Formula & Space group & Case & Functional & Remark & Result & lab value \\
\hline
ordered WSe$_{1.5}$Te$_{0.5}$ & C2/m, monoclinic & - & DFT (PBE) & - & theoretical energy band gap 0.85 eV & - \\
Ba$_{3}$LaAs$_{2}$ (1 0 0) & Immm, orthorhombic & 4.7 Å slab & DFT (r2SCAN) & - & average DOS within approximately ±0.2 eV of the Fermi level 1.506 states/eV per atom & - \\
rhombohedral PtCs2Cl3I3 & R3m, rhombohedral & (11-20) face, film 8.0 angstroms in thickness & DFT (PBE) & - & theoretical lowest direct bandgap 1.428 eV & - \\
TaWSSe$_{3}$ & P3m1, trigonal & neutral sulfur vacancy (V$_{S}$), 24-site supercell & r²SCAN+D3(BJ) & - & average DOS within approximately ±0.4 eV of the Fermi level 0.382 states/eV per atom & - \\
wurtzite BP (10$\bar{1}$0) & - & 5.5 Å slab & DFT (r2SCAN) & - & ionization potential 5.61 eV & - \\
AlAs (1 1 0) & - & 4.1 Å slab & PBE+D3(BJ) & - & ionization potential 5.57 eV & AlAs (F-43m): ionisation energy = 6 eV \\
Janus PtSSe & P3m1, trigonal & two-dimensional structure, 2-layer & rev-vdW-DF2 & doubtful & ionization potential 5.77 eV & - \\
BaAlSi (11$\bar{2}$0) & P$\bar{6}$m2, hexagonal & 6.4 Å slab & DFT (r2SCAN) & doubtful & average DOS within approximately ±0.2 eV of the Fermi level 0.395 states/eV per atom & - \\
B2 NiAl (1 1 0) & - & 8.1 Å slab & PET-OMat-S (machine-learned potential) & - & surface energy σ 1.55 J m⁻² & - \\
ordered Zr$_{0.25}$Ti$_{0.75}$N & Pm$\bar{3}$m, cubic & neutral titanium-on-zirconium antisite defect (Ti$_{Zr}$), 32-site supercell & DFT (r2SCAN) & - & average DOS within approximately ±0.4 eV of the Fermi level 0.422 states/eV per atom & - \\
ordered AlAs$_{0.5}$P$_{0.5}$ & P$\bar{4}$m2, tetragonal & - & r²SCAN+D3(BJ) & - & V/N 21.4 Å^3/atom & - \\
NbN & Amm2, orthorhombic & neutral niobium vacancy (V$_{Nb}$), Nb-rich chemical potentials, 32 atoms per supercell, biaxial ε$_{∥}$ = -0.75% in (11$\bar{2}$0) & SevenNet-l3i5 (machine-learned potential) & - & ΔE$_{f}$ 3.62 eV & - \\
ordered Mg$_{0.4}$Zn$_{0.6}$Se$_{0.2}$Te$_{0.8}$ & Cm, monoclinic & neutral tellurium vacancy (V$_{Te}$) (site 4 of 4), 30-site supercell & HSE06@PBE & - & theoretical width of the largest electronic gap close to E$_{F}$ 1.074 eV; theoretical gap between the highest occupied and lowest unoccupied levels 1.074 eV & - \\
ZnCoBr4 & - & sheet & DFT (LDA) & - & maximum site-projected spin moment 2.360 μ_B & - \\
zinc-blende CdS & F-43m & (110) surface, 10.3 Å film & DFT (PBEsol) & - & mean nearest-neighbour (NN) spacing 2.477 Å; geometric slab thickness excluding atomic radii 8.540 Å; separation of the closest pair of atoms 2.442 Å & - \\
ordered Ga$_{0.4}$Al$_{0.6}$P$_{0.4}$As$_{0.6}$ (1 0 0) & Imm2, orthorhombic & 8.0 Å slab & HSE06+D3(BJ) & - & theoretical energy band gap 1.91 eV & - \\